| crystal | space group | functional | net moment [μB/atom] |
|---|---|---|---|
| Nb4SnTi7O26 | P2/m, monoclinic | r²SCAN | 0.0 |